First-principles data

an isolated slab with 6 metal-atom layers built from bulk P21/c ZrO2 in the (001) orientation (2x1 cell, bare film, Mg-doped at 1 Zr sites with 1 O vacancy, cell area 54 Å², dopants in the 2nd cation layer) was studied in LDA on r²SCAN+rVV10 geometries (remark: the same calculation in r2SCAN+rVV10 missed its lab check; the doped film is only metastable with the dopants in the middle), where its E_seg relative to the middle of the film (negative means favorable) equals -0.469 eV per Mg.